DFT results

Yttrium replacing hafnium in HfO2 in Pca21, orthorhombic (net spin 1 μB at charge 0 and 0 μB at charge -1) was studied in HISS (remark: the same atoms are lower as another defect), where its ΔQ in the one-dimensional configuration coordinate diagram (0/-1) equals 3.52 amu^½ Å and its ΔR_max between charge states 0 and -1 equals 0.16 angstrom.